First-principles data

## amorphous SiO2 with 2.1 OSiMe3 and 2.1 OH per nm², etch step (*O)3Si(OSi(CH3)3) + HF(g) + HF(g) → (*O)2SiF(OSi(CH3)3) + *OH + HF(g) (HF breaking the Si-O back bond, with a second HF as the proton's relay), at the Si that starts bonded to O at 1.60, O at 1.60, O at 1.66 and O at 1.66 Å, whose 1.66 Å bond breaks, 1.45 nm² cell
transition-state theory on HSE06-D3(BJ)//r2SCAN+rVV10 results
remark: r2SCAN+rVV10 missed its lab check on barriers; one patch of a glass that a learned potential made; one site of one small amorphous model; the reference surface relaxed to a lower form
log10 k (k in s⁻¹, reaction from the adsorbed state, 25 °C): -4.3
log10 k (k in s⁻¹, reaction from the adsorbed state, 250 °C): 2.2
log10 k (k in s⁻¹, reaction from the adsorbed state, 600 °C): 5.7

## OH/NH-terminated β-Si3N4(0001) (6.0 OH/nm², 6.0 NH/nm²), etch step (*N)SiF3 + HF(g) + H2O(g) → *NH + H2O(g) + SiF4(g) (HF breaking the last Si-N back bond, with H2O as the proton's relay; once the site has reacted with 2 HF), simulation box with 1.50 nm² in-plane area
transition-state theory on r2SCAN+rVV10 results
remark: this method missed its lab check on barriers; the adsorbed state has already changed a bond; the reference surface relaxed to a lower form; the surface is metastable, as it has a lower form
log10 k (k in s⁻¹, reaction from the adsorbed state, 25 °C): -8.3
log10 k (k in s⁻¹, reaction from the adsorbed state, 250 °C): 0.2
log10 k (k in s⁻¹, reaction from the adsorbed state, 600 °C): 4.8

## amorphous Si2N2O surface with 1.7 NH2/nm², 3.4 OH/nm² and 3.4 NH/nm², etch step (*NH)2(*O)SiF + HF(g) + H2O(g) → (*NH)2SiF2 + *OH + H2O(g) (HF breaking the Si-O back bond, with H2O as the proton's relay), before its 1.64 Å bond breaks, the reacting Si has bonded neighbors F at 1.59 Å, O at 1.64 Å and N at 1.69 and 1.71 Å, simulation cell area 1.18 nm²
transition-state theory on RPBE//r2SCAN+rVV10 results
remark: r2SCAN+rVV10 missed its lab check on barriers; a lower path may exist; a proton is already shared or passed in the adsorbed state; its edge-sharing tetrahedra may be unusually reactive; one patch of a glass that a learned potential made; one site of one small amorphous model; the surface is metastable, as it has a lower form
log10 k (k in s⁻¹, reaction from the adsorbed state, 25 °C): -31.6
log10 k (k in s⁻¹, reaction from the adsorbed state, 250 °C): -12.9
log10 k (k in s⁻¹, reaction from the adsorbed state, 600 °C): -2.9

## adatom-reconstructed clean Ge(111)-2×2, reaction Si3H8(g) → SiH(SiH3)2* + H* (dissociative adsorption; SiH(SiH3)2 goes to the Ge rest atom and H to the Ge adatom) at an adatom and the nearest rest atom (bare Ge and bare Ge), slab model with a 1.66 nm² lateral cell
transition-state theory on rev-vdW-DF2//r2SCAN+rVV10 results
remark: r2SCAN+rVV10 missed its lab check on barriers
log10 of the surface reaction rate constant in s⁻¹, starting from the adsorbed state, at 300 °C: 5.8
log10 of the surface reaction rate constant in s⁻¹, starting from the adsorbed state, at 400 °C: 6.8
log10 of the surface reaction rate constant in s⁻¹, starting from the adsorbed state, at 500 °C: 7.5